DFT results

compound & space group & method & result & lab value \\
\hline
rock-salt HfN & Fm-3m & PBE & elastic stiffness coefficient c$_{44}$ 117.8 GPa; ν$_{VRH}$ 0.257; longitudinal wave speed c$_{L}$ in a polycrystal 5.962 km s⁻¹; v$_{t}$ (polycrystal) 3.410 km s⁻¹; Debye temperature from elastic constants 495.9 K & C44 = 150 GPa (rock salt), Poisson's ratio = 0.25 (cubic), Debye temperature = 421 K (B1, calorimetric, computed per mole of metal atoms only, low-temperature specific heat) \\
MnFeCo$_{6}$ & Fm$\bar{3}$m & PBE & elastic stiffness coefficient c$_{44}$ 126.2 GPa; largest local spin magnetic moment μ$_{spin}$ 2.627 μ_B; ν$_{VRH}$ 0.273; longitudinal wave speed c$_{L}$ in a polycrystal 5.467 km s⁻¹; v$_{t}$ (polycrystal) 3.055 km s⁻¹; Debye temperature from elastic constants 453.7 K & - \\
Be3CdS3Se & R3m & PET-OMat-S (machine-learned potential) & elastic stiffness coefficient c$_{44}$ 33.23 GPa; ν$_{VRH}$ 0.263; longitudinal wave speed c$_{L}$ in a polycrystal 5.764 km s⁻¹; v$_{t}$ (polycrystal) 3.267 km s⁻¹; Debye temperature from elastic constants 416.0 K & - \\
Nb$_{2}$Zr$_{2}$TiN$_{5}$ & R$\bar{3}$m & MACE-MPA-0 (machine-learned potential) & elastic stiffness coefficient c$_{44}$ 157.4 GPa; ν$_{VRH}$ 0.329; longitudinal wave speed c$_{L}$ in a polycrystal 7.718 km s⁻¹; v$_{t}$ (polycrystal) 3.899 km s⁻¹; Debye temperature from elastic constants 582.0 K & - \\
InAl3B2N6 & P3m1 & PET-MAD-S 1.6 (machine-learned potential) & elastic stiffness coefficient c$_{44}$ 84.94 GPa; ν$_{VRH}$ 0.382 & - \\
CuAu-ordered Ga$_{2}$AsSb & - & PBEsol & elastic stiffness coefficient c$_{44}$ 41.47 GPa; ν$_{VRH}$ 0.268; H$_{V}$ (empirical estimate) 4.931 GPa; longitudinal wave speed c$_{L}$ in a polycrystal 4.360 km s⁻¹; v$_{t}$ (polycrystal) 2.455 km s⁻¹; Debye temperature from elastic constants 275.4 K & - \\
In$_{2}$PSb & R$\bar{3}$m & PET-OMat-S (machine-learned potential) & elastic stiffness coefficient c$_{44}$ 22.96 GPa & - \\
Cd$_{2}$SSe & P$\bar{4}$m2 & MACE-MPA-0 (machine-learned potential) & elastic stiffness coefficient c$_{44}$ 20.94 GPa; ν$_{VRH}$ 0.363; longitudinal wave speed c$_{L}$ in a polycrystal 3.550 km s⁻¹; v$_{t}$ (polycrystal) 1.646 km s⁻¹; Debye temperature from elastic constants 181.4 K & - \\
TlAlSb$_{2}$ & P$\bar{4}$m2 & PBEsol & elastic stiffness coefficient c$_{44}$ 26.36 GPa; ν$_{VRH}$ 0.302; longitudinal wave speed c$_{L}$ in a polycrystal 3.419 km s⁻¹; v$_{t}$ (polycrystal) 1.822 km s⁻¹; Debye temperature from elastic constants 189.3 K & - \\
Bi$_{3}$Sb$_{5}$ & R3m & MACE-MPA-0+D3(BJ) (machine-learned potential) & elastic stiffness coefficient c$_{44}$ 11.66 GPa; ν$_{VRH}$ 0.336; longitudinal wave speed c$_{L}$ in a polycrystal 2.363 km s⁻¹; v$_{t}$ (polycrystal) 1.174 km s⁻¹; Debye temperature from elastic constants 123.8 K & - \\
tungsten trisulphide (WS$_{3}$) & Pm$\bar{3}$m & PBE & elastic stiffness coefficient c$_{44}$ 23.11 GPa & - \\
Mg$_{2}$CdZn$_{5}$Se$_{8}$ & R3m & PET-OMat-S (machine-learned potential) & elastic stiffness coefficient c$_{44}$ 18.50 GPa; ν$_{VRH}$ 0.312; longitudinal wave speed c$_{L}$ in a polycrystal 4.150 km s⁻¹; v$_{t}$ (polycrystal) 2.167 km s⁻¹; Debye temperature from elastic constants 246.2 K & - \\
CuAu-type InGaP$_{2}$ & - & PET-OMat-S (machine-learned potential) & elastic stiffness coefficient c$_{44}$ 48.27 GPa; ν$_{VRH}$ 0.266; H$_{V}$ (empirical estimate) 5.620 GPa; longitudinal wave speed c$_{L}$ in a polycrystal 5.181 km s⁻¹; v$_{t}$ (polycrystal) 2.927 km s⁻¹; Debye temperature from elastic constants 338.1 K & - \\
HfVTiN$_{3}$ & P3m1 & MACE-MPA-0 (machine-learned potential) & elastic stiffness coefficient c$_{44}$ 140.6 GPa; ν$_{VRH}$ 0.277; longitudinal wave speed c$_{L}$ in a polycrystal 6.852 km s⁻¹; v$_{t}$ (polycrystal) 3.803 km s⁻¹; Debye temperature from elastic constants 585.4 K & - \\
TaRu$_{3}$ & Pm$\bar{3}$m & PBE & elastic stiffness coefficient c$_{44}$ 175.6 GPa; ν$_{VRH}$ 0.300; longitudinal wave speed c$_{L}$ in a polycrystal 5.839 km s⁻¹; v$_{t}$ (polycrystal) 3.120 km s⁻¹; Debye temperature from elastic constants 422.3 K & - \\
FeCo3PtNi3 & P4mm & EAM (force field) & elastic stiffness coefficient c$_{44}$ 107.6 GPa & - \\
WMoS$_{2}$Te$_{2}$ & P$\bar{6}$m2 & MACE-MPA-0+D3(BJ) (machine-learned potential) & elastic stiffness coefficient c$_{44}$ 13.39 GPa; ν$_{VRH}$ 0.215 & - \\
In3AlN4 & P3m1 & GFN1-xTB (tight binding) & elastic stiffness coefficient c$_{44}$ 24.60 GPa; ν$_{VRH}$ 0.333; H$_{V}$ (empirical estimate) 4.548 GPa; longitudinal wave speed c$_{L}$ in a polycrystal 4.680 km s⁻¹; v$_{t}$ (polycrystal) 2.339 km s⁻¹; Debye temperature from elastic constants 309.3 K & - \\
MgZnSn$_{2}$O$_{6}$ & R3 & SevenNet-0+D3(BJ) (machine-learned potential) & elastic stiffness coefficient c$_{44}$ 44.55 GPa; ν$_{VRH}$ 0.337; longitudinal wave speed c$_{L}$ in a polycrystal 6.095 km s⁻¹; v$_{t}$ (polycrystal) 3.024 km s⁻¹; Debye temperature from elastic constants 446.8 K & - \\
L12 YAl3 & Pm-3m & PBEsol & elastic stiffness coefficient c$_{44}$ 67.48 GPa; ν$_{VRH}$ 0.182; longitudinal wave speed c$_{L}$ in a polycrystal 6.706 km s⁻¹; v$_{t}$ (polycrystal) 4.181 km s⁻¹; Debye temperature from elastic constants 515.9 K & - \\
InBSb$_{2}$ & R3m & PET-OMat-S (machine-learned potential) & elastic stiffness coefficient c$_{44}$ 18.69 GPa; ν$_{VRH}$ 0.346; H$_{V}$ (empirical estimate) 2.366 GPa; longitudinal wave speed c$_{L}$ in a polycrystal 3.358 km s⁻¹; v$_{t}$ (polycrystal) 1.629 km s⁻¹; Debye temperature from elastic constants 184.1 K & - \\
CdZn$_{3}$Se$_{2}$Te$_{2}$ & P$\bar{4}$m2 & Stillinger-Weber (force field) & elastic stiffness coefficient c$_{44}$ 29.88 GPa & - \\
Zr$_{4}$Al$_{2}$CN & P$\bar{3}$m1 & PET-MAD-S 1.6 (machine-learned potential) & elastic stiffness coefficient c$_{44}$ 101.6 GPa & - \\
Y$_{3}$LuO$_{6}$ & R3 & MACE-MPA-0 (machine-learned potential) & elastic stiffness coefficient c$_{44}$ 67.57 GPa; ν$_{VRH}$ 0.301; longitudinal wave speed c$_{L}$ in a polycrystal 6.072 km s⁻¹; v$_{t}$ (polycrystal) 3.239 km s⁻¹; Debye temperature from elastic constants 440.9 K & - \\
SnAl$_{2}$ & P$\bar{3}$m1 & PET-MAD-S 1.6 (machine-learned potential) & elastic stiffness coefficient c$_{44}$ 5.23 GPa; ν$_{VRH}$ 0.453; longitudinal wave speed c$_{L}$ in a polycrystal 3.854 km s⁻¹; v$_{t}$ (polycrystal) 1.126 km s⁻¹; Debye temperature from elastic constants 141.0 K & - \\
EuVO$_{2}$S & P4/mmm & MACE-MPA-0 (machine-learned potential) & elastic stiffness coefficient c$_{44}$ 23.40 GPa; ν$_{VRH}$ 0.303; longitudinal wave speed c$_{L}$ in a polycrystal 5.615 km s⁻¹; v$_{t}$ (polycrystal) 2.985 km s⁻¹; Debye temperature from elastic constants 397.6 K & - \\
RhCo$_{3}$ & R$\bar{3}$m & PET-OMat-S (machine-learned potential) & elastic stiffness coefficient c$_{44}$ 87.71 GPa; ν$_{VRH}$ 0.265; longitudinal wave speed c$_{L}$ in a polycrystal 5.775 km s⁻¹; v$_{t}$ (polycrystal) 3.266 km s⁻¹; Debye temperature from elastic constants 473.6 K & - \\
Hg$_{3}$SeTe$_{2}$ & P3m1 & PET-OMat-S+D3(BJ) (machine-learned potential) & elastic stiffness coefficient c$_{44}$ 10.69 GPa; ν$_{VRH}$ 0.362; longitudinal wave speed c$_{L}$ in a polycrystal 2.712 km s⁻¹; v$_{t}$ (polycrystal) 1.263 km s⁻¹; Debye temperature from elastic constants 131.6 K & - \\
HfZr3S8 & R-3m & MACE-MPA-0 (machine-learned potential) & elastic stiffness coefficient c$_{44}$ 28.54 GPa; ν$_{VRH}$ 0.217; longitudinal wave speed c$_{L}$ in a polycrystal 5.518 km s⁻¹; v$_{t}$ (polycrystal) 3.316 km s⁻¹; Debye temperature from elastic constants 413.2 K & - \\
CGeSi$_{14}$ & P$\bar{4}$2m & GFN1-xTB (tight binding) & elastic stiffness coefficient c$_{44}$ 60.93 GPa & - \\
Mg3Zn2O5 & R-3m & MACE-MPA-0 (machine-learned potential) & elastic stiffness coefficient c$_{44}$ 65.17 GPa & - \\
In2AlPAs2 & I-4m2 & PET-OMat-S+D3(BJ) (machine-learned potential) & elastic stiffness coefficient c$_{44}$ 40.73 GPa; ν$_{VRH}$ 0.296; H$_{V}$ (empirical estimate) 4.530 GPa; longitudinal wave speed c$_{L}$ in a polycrystal 4.667 km s⁻¹; v$_{t}$ (polycrystal) 2.514 km s⁻¹; Debye temperature from elastic constants 283.9 K & - \\